DFT results

## amorphous indium-gallium oxide (2:1 In:Ga), Ga atom (neighbours O at 1.90, 1.91, 1.97 and 2.02 Å; H at 1.72 Å; nearest metal Ga at 3.11 Å; 1.72 Å from the defect) at an O vacancy with one H 4.4 Å away (charge +1; as H on metal; the missing O was bonded to 1 In and 2 Ga; the metals nearest to the vacant site are Ga at 2.1 Å, Ga at 2.5 Å, In at 2.7 Å, In at 3.1 Å and Ga at 3.2 Å)
r²SCAN results
remark: not checked against measurements; a learned potential made the glass; without the cell's charged background, about 0.2 eV higher per unit of positive charge; with the core hole its sign may differ
initial-state Ga 1s core-level binding energy shift relative to the Ga average in the defect-free film: 0.22 eV
ΔE<sub>B</sub>(Ga 1s, initial state) with respect to the same site in the defect-free cell: 0.56 eV

## amorphous gallium-zinc oxide (2:1 Ga:Zn), Ga atom (bonded to 4 O; to 5 O without the defect; 2.43 Å from the defect) at an O vacancy (charge +2; the missing O was bonded to 2 Ga and 2 Zn; nearest metals Ga at 2.1 Å, Zn at 2.2 Å, Ga at 2.4 Å, Ga at 3.5 Å and Zn at 3.5 Å)
r²SCAN results
remark: not checked against measurements; a learned potential made the glass; includes a lasting rearrangement of the glass; without the cell's charged background, about 0.2 eV higher per unit of positive charge; with the core hole its sign may differ
initial-state Ga 1s core-level binding energy shift relative to the Ga average in the defect-free film: 0.22 eV
ΔE<sub>B</sub>(Ga 1s, initial state) with respect to the same site in the defect-free cell: 0.01 eV

## amorphous indium-gallium oxide (1:2 In:Ga), Ga atom (bonded to 4 O and 1 H; to 4 O without the defect; 1.79 Å from the defect) at an O vacancy holding one H (charge +1; as H on metal; the missing O was bonded to 1 In and 3 Ga; nearest metals Ga at 1.9 Å, Ga at 1.9 Å, Ga at 2.4 Å, In at 2.7 Å and Ga at 3.2 Å)
r²SCAN results
remark: not checked against measurements; a learned potential made the glass; without the cell's charged background, about 0.2 eV higher per unit of positive charge; with the core hole its sign may differ
initial-state Ga 1s core-level binding energy shift relative to the Ga average in the defect-free film: 0.55 eV
ΔE<sub>B</sub>(Ga 1s, initial state) with respect to the same site in the defect-free cell: 0.28 eV

## Ga<sub>2</sub>O<sub>3</sub> in the amorphous state, Ga atom (bonded to 4 O; 3.20 Å from the defect) at an O vacancy holding one H (charge -1; as H on metal; the missing O was bonded to 3 Ga; nearest metals Ga at 1.4 Å, Ga at 1.7 Å, Ga at 2.1 Å, Ga at 3.1 Å and Ga at 3.5 Å)
r²SCAN results
remark: not checked against measurements; a learned potential made the glass; metals trap two of the electrons; without the cell's charged background, about 0.2 eV higher per unit of positive charge; with the core hole its sign may differ
initial-state Ga 1s core-level binding energy shift relative to the Ga average in the defect-free film: -0.01 eV
ΔE<sub>B</sub>(Ga 1s, initial state) with respect to the same site in the defect-free cell: -0.22 eV